| compound | symmetry | functional | remark | result | measured |
|---|---|---|---|---|---|
| As₂SSe₂ | R3̄m | TM | - | calculated Eg (direct) 0.595 eV | - |
| In₂Te₃ | R3̄c | r²SCAN+D3(BJ) | doubtful: it includes the strain energy of another functional's geometry | ΔHf -0.3 eV per atom | In2Te3 (F-43m): formation enthalpy = -45.8 kcal/mol (298 K) |